[r²SCAN+rVV10] PtTaNbS₄Se₂ (Cm) (remark: doubtful: it includes the strain energy of another functional's geometry): excess enthalpy over a mechanical mixture of C2/m PtNb₂S₄Se₂ and C2/m PtTa₂S₄Se₂ = -0.349 meV atom⁻¹
[vdW-DF-C09] AlSCl (P3m1), two-dimensional structure, number of layers: 2 (remark: doubtful): ionization potential = 7.5 eV
[HISS] CuZnGaSe₃ (010) (Cm), slab thickness = 5.9 Å: theoretical electronic band gap = 2.3 eV
[r²SCAN+rVV10] Pd5Al6 (C2/m): electronic DOS in a window of about ±0.4 eV centered on the Fermi energy = 0.299 states/eV per atom
[r²SCAN+D3(BJ)] NbW2MoS8 (Pm), sheet, 1 layer: ΔE_f = -1.0 eV per atom
[N12] Ta6Zn7 (R-3m): electronic DOS in a window of about ±0.4 eV centered on the Fermi energy = 0.588 states/eV per atom
[HSE06] InAl3N4 (R3m), (11-20) surface, 4.8 Å film: theoretical electronic band gap = 2.0 eV
[MS1] Pt₂SSeTe₂ (P3̄m1), substitutional arsenic impurity at the sulfur site, 1-in-6 replacement (remark: doubtful: it includes the strain energy of another functional's geometry): substitutional energy = -0.8 eV
[HSE06] CsRbBi₂S₄ (100) (C2), slab thickness = 15.7 Å (remark: doubtful: it includes the strain energy of another functional's geometry): specific surface energy = 0.2 J/m^2
[vdW-DF-cx] Ti₅VIr₆ (Immm): theoretical electronic band gap = 0.0 eV
[TASK] CaZnTeO5 (C2/c), neutral Zn-on-Te antisite, 32-atom cell: net magnetic moment of the simulation cell (spin only) = 4 μB, max. atomic spin moment m_s = 0.744 μB
[r²SCAN] La2Pd4Ga3Si (C222), Hg substituting for Ga (4-fold site), 1 in 9: substitutional energy = 1.0 eV
[r²SCAN] SrVP₂O₈ (C2/m), neutral oxygen vacancy defect (site 3 of 3), 48-site supercell: net magnetic moment of the simulation cell (spin only) = 4 μB, max. atomic spin moment m_s = 0.858 μB
[PBEsol] Ca₃HfZr₂N₆ (C2/m): theoretical electronic band gap = 0.4 eV
[LDA] Pb₄GeTe₅ (I4): theoretical minimum direct energy gap = 0.854 eV
[PBEsol] LaPd₂GeSb (Cmme), substitutional tin impurity at the germanium site, 1-in-6 replacement: substitutional energy = 0.2 eV
[vdW-DF-C09] cesium hexachlorotantalate(V) (CsTaCl₆) (C2/m) (remark: doubtful: it relaxed to a cell whose proportions differ from the given one's by over 8%): m_h* (harmonic average over directions) = 1.321 m_e
[r²SCAN] Cs2ScCl5 (P4/mmm), Mg substituting for Sc, 1 in 4 (remark: doubtful: the moment doesn't fit the electron count, so bands are partly filled on this k-mesh): net magnetic moment of the simulation cell (spin only) = 0.893 μB, max. atomic spin moment m_s = 0.150 μB
[HSE06] PtNi₂Si₄ (112̄0) (R3̄m), slab thickness = 7.3 Å: electron work function = 5.0 eV
[MACE-MPA-0 (machine-learned potential)] NpAu₂Si₂ (100) (I4/mmm), slab thickness = 4.2 Å: specific surface energy = 1.0 J/m^2
[PBEsol] PtAgBi6 (R-3): unit-cell parameter a = 6.989 Å, lattice parameter c = 15.72 Å, ρ = 11.66 g/cm3, nearest-neighbor distance averaged over all atoms = 2.786 Å, minimum nearest-neighbour distance = 2.770 Å
[r²SCAN] digallium pentatelluride (Ga₂Te₅) (I4/m): atomic volume = 33 Å³/atom
[PBEsol] Rb₄OBr₂ (100) (I4/mmm), slab thickness = 5.4 Å: electron affinity (EA) = 1.4 eV
[r²SCAN] Nb2V3Rh (P63/mmc): ΔE_f = -0.3 eV per atom